Calculated properties

| compound | symmetry | case | theory | cell volume per atom [Å³/atom] |
|---|---|---|---|---|
| MoReS2Te2 | Pm | at 8 GPa | PBE+D3(BJ) | 18.6 |